Compound, Symmetry, Functional, Cell volume per atom [Å3/atom]
SnCoLa₃, "Pm-3m, no. 221", PET-OMat-S (machine-learned potential), 29.8
IrAuSe₂, "R-3m, no. 166", HSE, 22.2